Q: What does DFT-PBEsol give for half-Heusler TiFeTe?
A: The bulk modulus is 163 GPa.

Q: What does PET-OMat-S (machine-learned potential) give for ZrAg5 (space group P4/mmm)?
A: The bulk modulus is 87 GPa.

Task: estimate the PET-OMat-S (machine-learned potential) result for cesium tetrachlorozincate (space group I4/mmm).
Answer: bulk modulus 14 GPa

Task: estimate the PET-OMAD-S (machine-learned potential) result for NbInGa (space group Cmcm).
Answer: bulk modulus 120 GPa